compound	symmetry	method	energy of mixing from Si5GeSn4 and Si5CSn4 in the Cm structure [meV/atom]
C1 Ge1 Si10 Sn8	P1	r2SCAN+SOC	11.39